Calculated properties

crystal	space group	case	theory	remark	E_f [eV per atom]	experiment
Co2Mo2Si3Ge	P4mm	-	hybrid DFT (HSE06)	-	0.04	-
spinel MgCo2O4	-	-	DFT (r2SCAN)	-	-1.88	-
kesterite-type Cu2HgSnSe4	-	-	GAM	-	-0.17	-
Sc5Ga3N8	C222	-	vdW-DF-cx	doubtful: it includes the strain energy of another functional's geometry	-1.58	-
Ba2MnTeO6	P4/mmm	-	DFT (PBEsol)	-	-2.07	-
Hf3Co4Ge4	Immm	-	DFT (PBEsol)	-	-0.67	-
In2Ga2P3As	P3m1	-	DFT (PBEsol)	-	-0.24	-
GaAl4NAs4	Imm2	-	SevenNet-0 (machine-learned potential)	-	-0.43	-
Mo2GaC	C2/m	-	MACE-MPA-0 (machine-learned potential)	-	-0.11	-
La4AgAuGa4	Cm	-	DFT (PBEsol)	-	-0.62	-
CoPdZrSi2	C2	-	hybrid DFT (HSE06)	doubtful: it includes the strain energy of another functional's geometry	-0.75	-
LaIrCoSi2	I-4m2	-	DFT-LDA	-	-0.92	-
Co3NiAl2	Cm	-	DFT (r2SCAN)	-	-0.20	-
Cd3Zn3S2Se4	P3m1	-	DFT (PBEsol)	-	-0.61	-
TePCl	P3m1	-	rev-vdW-DF2	-	-0.24	-
Pb4Zn3Te7	R3m	-	PET-OMat-S (machine-learned potential)	-	-0.29	-
Nb10Si7	P-31m	-	r2SCAN+SOC	-	-0.67	-
Sc5In2N7	C2/m	C2/m order with 48% unlike pairs	DFT (r2SCAN)	-	-1.54	-
MnAg7	I4/mmm	-	DFT (PBEsol)	-	0.11	-
Ba3As2Bi	P-62m	-	DFT (r2SCAN)	-	-1.20	-
AgLuS2	R-3m	-	DFT (PBEsol)	-	-1.28	-
BaSrMg2Ag2	Cmmm	-	DFT (PBEsol)	-	-0.20	-
Eu3Mg4Y	P4/mmm	-	DFT (r2SCAN)	-	-0.10	-
Au6InSb	Pmm2	-	hybrid DFT (HSE06)	doubtful: it includes the strain energy of another functional's geometry	-0.05	-
PtCu15	P-6m2	-	hybrid DFT (HSE06)	doubtful: it includes the strain energy of another functional's geometry	-0.03	-
In2Ga3AlAs6	C2	C2 configuration, 36% heteroatomic pairs	MS0	doubtful: it includes the strain energy of another functional's geometry	-0.36	-
CuAl	Cmcm	-	DFT-LDA	doubtful: it includes the strain energy of another functional's geometry	-0.20	CuAl (C2/m): formation enthalpy -9.8 kcal/mol, or -0.212 eV/atom (298 K)
In2Sn3S3Te3	R3m	-	MACE-MPA-0 (machine-learned potential)	doubtful: it includes the strain energy of another functional's geometry	-0.32	-
Hf4MoSi3	I4/mcm	-	DFT (PBEsol)	-	-0.77	-
Ca2Zn4AlGa3	C222	-	hybrid DFT (HSE06)	-	-0.31	-
CSe2	P4_2/mnm	starting from the P41212 structure	DFT-LDA	-	0.89	-
NiWSb2	P63/mmc	-	BEEF-vdW	-	0.25	-